Within ωB97M-V//r2SCAN+rVV10, the reaction MoOF4 → MoOF3* + F* at a full inhibitor layer of acetic acid (bound by AcOH + OH* → C2H3O2* + H2O; 3.4 per nm²), less one molecule per cell, on non-crystalline SiO2 with 4.1 surface OH groups per square nanometer (cell footprint 1.45 nm²) (remark: not checked against measurements; one patch of a glass that a learned potential made; the slab has a lower form) is found to have an energy of the transition state with respect to the separated reactants of 0.43 eV, an activation energy from the adsorbed state of 1.49 eV, a transition-state energy difference between the inhibited and uninhibited surfaces (inhibited − uninhibited, each at its best site) of 0.66 eV and a ΔE_r for forming the adsorbed products from the non-interacting reactants of 0.17 eV.

Within HSE06 on r2SCAN geometries, a Ga atom (neighbours O at 1.80, 1.80, 1.88 and 1.91 Å; nearest metal Zn at 2.97 Å; 2.62 Å from the defect) at an O vacancy (charge +2; the missing O was bonded to 2 In and 1 Ga; nearest metals In at 2.1 Å, In at 2.5 Å, Ga at 2.6 Å, Ga at 3.2 Å and Zn at 3.6 Å) in low-density amorphous InGaZnO4 (5.53 g/cm³) (remark: such values missed their lab check; a learned potential made the glass; includes a lasting rearrangement of the glass) is found to have a ⁷¹Ga C_Q of -28.9 MHz and a quadrupole asymmetry parameter η of 0.73.

In on a lattice site neighboring B on a lattice site in elemental silicon-I (charge -1, spin 1/2, about C3v symmetry, nucleus: Si with 3 Si at 2.32 to 2.35 Å and 1 In at 2.56 Å, 4.19 Å from the atom with the most spin, mean of 3 alike) was studied in HSE06, where its net spin within the atom's Voronoi cell equals 0.023 electrons, its local p-channel spin population (PAW-sphere projection) equals 0.009 electrons and its integrated d spin density inside the atomic PAW sphere equals 0.001 electrons.

An inhibitor layer of butanal (bound by butanal → C4H8O*, opening a bond of the surface) on amorphous Si3N4 surface with 4.3 NH2 nm⁻² and 4.3 NH nm⁻² (cell footprint 1.16 nm²) was studied in r2SCAN+rVV10 (remark: this method missed its lab check on layers' densities and losses; one more molecule would fit; one patch of a glass that a learned potential made; the slab has a lower form; this layer may not form), where its stepwise reaction energy per added molecule for a coverage increase from 0 to 0.9 molecules/nm² equals -1.64 eV and its stepwise reaction energy per added molecule for a coverage increase from 0.9 to 1.7 molecules/nm² equals -1.00 eV.